In the lab, ZnSe (F-43m) shows a refractive index of 2.4 (at 2500 nm). We ran r2SCAN meta-GGA on zinc-blende ZnSe [F-43m] and found that its powder SHG coefficient is 19.7 pm/V, its max. d$_{SHG}$ (all polarizations parallel) is 26.9 pm/V, its index of refraction (n) is 2.531 and its Miller's rule coefficient Δ is 0.124 pm/V.
When Gd2OSe2 [Pnma] (at 300 K) is calculated with r2SCAN meta-GGA, the κ-weighted median phonon group velocity for transport along the least conductive direction is 1.4 km s⁻¹ and the τ$_{median}$ of heat carriers along the axis of smallest κ is 25 ps.
When holes in Ba2TeSe [R-3m] is calculated with r2SCAN + spin-orbit coupling, the (PF/τ)_max (300 K, abs(S) ≥ 100 μV/K) is 5.4 ×10¹⁰ W/(m K² s).
When Ag2WSe4 [I-42m] is calculated with r2SCAN+rVV10 and r2SCAN, the elastic stiffness constant C$_{11}$ is 69.4 GPa, the elastic stiffness constant C$_{12}$ is 12.6 GPa, the elastic stiffness constant C$_{13}$ is 14.1 GPa, the elastic stiffness constant C$_{33}$ is 24.2 GPa, the elastic stiffness constant C$_{44}$ is 13.2 GPa and the elastic stiffness constant C$_{66}$ is 10.3 GPa.